Computed values

* Rb2LiFeF6 (P-3m1), (11-20) surface, 6.1 Å film: GGA-PBEsol largest spin moment on one atom 4.095 μB